DFT results

[DFT (r2SCAN)] Ba6SbP3 (space group No. 11): bulk modulus K = 29 GPa
[DFT (r2SCAN)] Li2NiSn2 (space group I41/amd): bulk modulus K = 63 GPa